We ran r²SCAN+D3(BJ) on BiScSb2Se2Te4 (Pm) and found that its lowest optical phonon frequency at Γ (imaginary shown as negative) is 39.08 cm⁻¹.
We ran PET-OMAD-S+D3(BJ) (machine-learned potential) on Cd3STe2 (Imm2) (-2% biaxial strain in the (001) plane) and found that its lowest optical phonon frequency at Γ (imaginary shown as negative) is 26.83 cm⁻¹.
We ran r²SCAN on MgS (Pmmn) and found that its lowest optical phonon frequency at Γ (imaginary shown as negative) is 60.34 cm⁻¹, its mean phonon thermal conductivity κph at a temperature of 300 K is 11.77 W/m-K and its κl,avg (300 K, no isotope scattering) is 12.09 W/m-K.
We ran PET-MAD-S 1.6 (machine-learned potential) on PtBaH2 (R-3m) and found that its lowest optical phonon frequency at Γ (imaginary shown as negative) is 62.11 cm⁻¹.